First-principles data

transition-state theory on rev-vdW-DF2//r²SCAN+rVV10 (no better than guessing on published processes) run on pristine Ru(0001) against a methylated amorphous SiO2 model of SiOCH bearing 2.8 Si-CH3 and 1.4 OH groups per nm², initial uptake of tricarbonyl(trimethylenemethane)ruthenium after the inhibitor (dimethylamino)trimethylsilane (100 Pa; a layer with a one-molecule gap in each cell wherever it stays, which leaves SiOCH with none), P_prec = 10 Pa (remark: this method missed its lab check on sticking probabilities; first steps on ideal surfaces, not a film's selectivity; one patch of a glass that a learned potential made; the limits are for a further step that takes 1 s or no time; the slab may have a lower form; this approach missed its lab check on selectivity; uptake on Ru(0001) may be too high; uptake on SiOCH may be too low) finished: lower limit of log10 of the uptake rate on Ru(0001) over that on SiOCH (250 °C) = 9.9, lower limit of log10 of the uptake rate on Ru(0001) over that on SiOCH (350 °C) = 9.0, upper limit of log10 of the uptake rate on Ru(0001) over that on SiOCH (250 °C) = 12.3, upper limit of log10 of the uptake rate on Ru(0001) over that on SiOCH (350 °C) = 13.1